Simulation summary

According to GGA-PBEsol, In2ScYN4 [No. 119] (remark: doubtful) has a hole mass (harmonic mean over directions) of 0.798 m_e.